Computed values

NaLaTi2O6 (space group Amm2)
functional: DFT (PBE)
remark: doubtful: the cell isn't fully relaxed
theoretical smallest direct gap: 2.588 eV